Q: What does r2SCAN+rVV10 on r2SCAN geometries give for one impact of a neutral 25 eV Ar atom on a-SiO₂ with 2.1 OSiMe3 nm⁻² and 2.1 OH nm⁻² (0° incidence, aim 0.1 Å from the highest Si atom, line of flight 1.55 Å from H at +1.8 Å and 1.67 Å from H at +1.9 Å relative to the top, T_slab = 0 K, at the peak of the force on the projectile) (remark: not checked against measurements; one trajectory, not a mean; a learned potential made the glass)?
A: The potential energy V (zero for the slab at rest with the projectile far away) is 13.31 eV.

Task: estimate the r2SCAN+rVV10 on r2SCAN geometries result for one impact of a neutral 25 eV Br atom on bare monoclinic HfO2(-111) (incident along the normal, on a line that passes 0.80 Å from O 1.2 Å below the top and 1.59 Å from Hf 1.2 Å below the top, slab at 0 K, at the moment of the greatest force on the projectile) (remark: not checked against measurements; one trajectory, not a mean).
Answer: potential energy V (zero for the slab at rest with the projectile far away) 10.62 eV

Task: estimate the r2SCAN+rVV10 on r2SCAN geometries result for one impact of a neutral 50 eV Ar atom on bare (100) face of Si₀.₅Ge₀.₅ reconstructed into a p(2×2) pattern of tilted dimers (impact at θ_i = 75°, aimed 1.37 Å off Ge lying 1.4 Å below the top and 1.78 Å off Si lying 0.9 Å below the top, slab held at 0 K, at the moment of strongest force on the projectile) (remark: not checked against measurements; one trajectory, not a mean).
Answer: potential energy V (zero for the slab at rest with the projectile far away) 5.27 eV

Task: estimate the DFT (r2SCAN) result for one impact of a neutral 25 eV F atom on bare TiN(100) (incident along the normal, on a line that passes 1.08 Å from N at the top and 1.12 Å from Ti 0.2 Å below the top, slab at 0 K, at the moment of the greatest force on the projectile) (remark: not checked against measurements; one trajectory, not a mean).
Answer: potential energy V (zero for the slab at rest with the projectile far away) 11.07 eV

Task: estimate the RPBE on r2SCAN geometries result for one impact of a neutral 50 eV Ar atom on clean W(110) surface (incidence angle 55° from the surface normal, impact parameters 1.26 and 1.01 Å to two top-layer W atoms, slab at 0 K, at peak force on the projectile) (remark: not checked against measurements; one trajectory, not a mean).
Answer: potential energy V (zero for the slab at rest with the projectile far away) 18.21 eV

Task: estimate the PBEsol on r2SCAN geometries result for one impact of a neutral 50 eV Ar atom on pristine Ge(100) in the p(2×2) asymmetric-dimer structure (normal incidence aimed 0.78 Å from one Ge and 1.28 Å from another, these lying 3.0 Å and 4.4 Å below the top respectively, slab at 0 K, at F_max on the projectile) (remark: not checked against measurements; one trajectory, not a mean).
Answer: potential energy V (zero for the slab at rest with the projectile far away) 22.77 eV

Q: What does RPBE on r2SCAN geometries give for one impact of a neutral 5 eV O atom on rearranged a-Si₃N₄ + F + NH system (normal incidence, b(H) = 1.77 Å and b(N) = 1.30 Å, with H 0.7 Å above the top and N at it, T_s = 0 K, taken at maximum projectile force) (remark: not checked against measurements; one trajectory, not a mean; a learned potential made the glass)?
A: The potential energy V (zero for the slab at rest with the projectile far away) is 1.78 eV.